DFT results

[r2SCAN] tetragonal LaCuPO (space group P4/nmm): nearest neighbours (Cu–P) = 2.34 Å, nearest neighbours (La–O) = 2.37 Å
[r2SCAN] orthorhombic NdIr₂B₂ (neodymium iridium boride) (space group Fddd): nearest neighbours (Ir–B) = 2.08 Å, nearest neighbours (Nd–B) = 3.01 Å
[r2SCAN+U+rVV10] C14H18N2Ni2O14 (space group P-1): nearest neighbours (H–O) = 0.97 Å, nearest neighbours (H–C) = 1.08 Å, nearest neighbours (C–O) = 1.25 Å, nearest neighbours (N–C) = 1.33 Å, nearest neighbours (C–C) = 1.38 Å, nearest neighbours (Ni–O) = 2.02 Å
[r2SCAN] tetragonal intermetallic Ba₂Sr₂Mg (space group I4/mmm): nearest neighbours (Ba–Mg) = 3.75 Å, nearest neighbours (Sr–Sr) = 4.34 Å